Computed values

compound & space group & theory & remark & energy of formation [eV per atom] & experiment \\
\hline
Bi$_4$O$_4$I$_3$Br & Pm & DFT-r2SCAN & - & -1.1 & - \\
PbSnO$_2$ & P4mm & DFT (LDA) & - & -1.3 & - \\
rock-salt InAs & Fm-3m & DFT-PBE & - & 0.0 & InAs (cubic, F-43m): formation enthalpy = -58 kJ/mol \\
Ti$_2$NBr & P$\bar{6}$m2 & RPBE & doubtful: it includes the strain energy of another functional's geometry & -0.6 & - \\